Simulation summary

formula & space group & method & result \\
\hline
CuAg8 & Immm & r2SCAN meta-GGA & Cu-3d N(E$_{F}$) per eV per Cu atom 0.081; Ag-4d N(E$_{F}$) per eV per Ag atom 0.038 \\
Sc$_{4}$GeSiN & Cmcm & r2SCAN meta-GGA & net magnetic moment μ 0.10 μB/atom \\
Cs$_{2}$UNp$_{2}$S$_{6}$ & C2/m & r²SCAN+rVV10 & electron effective mass for density of states calculations 2.3 m_0; effective density of states at the conduction band edge at 300 K 8.6e+19 cm⁻³; ΔE to next CB (same spin) 0.41 eV; separation between the spin-up and spin-down conduction band minima 1.03 eV; hole effective mass m$_{h}$* 1.6 m_0; hole density-of-states effective mass 1.6 m_0 \\
La$_{2}$CoPdO$_{6}$ & R$\bar{3}$ & r²SCAN+U & E$_{f}$ -2.43 eV/atom \\
BiAlRhO$_{6}$ & P$\bar{3}$1c & r2SCAN meta-GGA & average spin moment m$_{s}$ per Rh site including the moments it induces 1 μ_B \\
HfCrZn$_{4}$ & F$\bar{4}$3m & r2SCAN meta-GGA & real relative permittivity (n² − k²) at 633 nm 11; ε$_{2}$ at 633 nm 28 \\
hexagonal Rb3Bi & P63/mmc & r²SCAN+rVV10 & average Bader volume per Rb atom 36.9 Å3; average Bader volume per Bi atom 85.6 Å3 \\
Mg2Au8Al & Immm & r2SCAN meta-GGA & elastic stiffness constant C$_{44}$ 25.4 GPa; elastic stiffness constant C$_{55}$ 30.4 GPa; elastic stiffness constant C$_{66}$ 37.2 GPa \\
K5NpO5 & C2 & r²SCAN shifted to the HSE06 gap & long-wavelength refractive index 1.73; electronic dielectric constant 3.01; optical constant n at 589 nm 1.85; long-wavelength refractive-index anisotropy 0.049; refractive-index anisotropy at 589 nm 0.165; direct-transition absorption onset at α = 1 × 10⁴ cm⁻¹ 2.14 eV \\
Na$_{4}$SiSe$_{4}$ & Pnma & r²SCAN+rVV10 & theoretical VBM–CBM gap 2.79 eV \\
CuAu8Si2 & Immm & r2SCAN meta-GGA & mean Bader charge on copper atoms 0.44 e; mean Bader charge on gold atoms -0.32 e; mean Bader charge on silicon atoms 1.06 e \\
Cs$_{2}$CoNbS$_{4}$ & P$\bar{1}$ & r²SCAN+rVV10 & μ_0M_s 0.097 T \\
Y7Ta3O18 & P-1 & HSE06 hybrid DFT & theoretical smallest direct band-gap energy E$_{g}$,dir 4.73 eV; theoretical energy gap including spin-orbit interaction 4.53 eV; theoretical E$_{g}$^dir (with SOC) 4.69 eV \\
LiN$_{3}$O$_{4}$·2H$_{2}$O & C2/c & HSE06 hybrid DFT & theoretical smallest direct band-gap energy E$_{g}$,dir 4.77 eV; theoretical energy gap including spin-orbit interaction 4.76 eV \\
Nb$_{12}$AlSn$_{3}$ & Pmmm & r2SCAN meta-GGA & average Bader volume per Nb atom 17.7 Å3; average Bader volume per Al atom 14.6 Å3; average Bader volume per Sn atom 22.4 Å3 \\
P$_{2}$S$_{7}$ & P2$_{1}$/c & r²SCAN+rVV10 & mean Bader charge on phosphorus atoms 1.61 e; mean Bader charge on sulfur atoms -0.46 e \\